{"compound": "AuCa2NPt", "space_group": "P4/mmm", "method": "LDA", "calculated energy band gap [eV]": 0.0}